DFT results

r2SCAN meta-GGA run on triclinic MgMo3S4 (P1) finished: density = 5.06 g/cm³, energy above competing phases = -16 meV/atom, cohesive energy = 4.79 eV/atom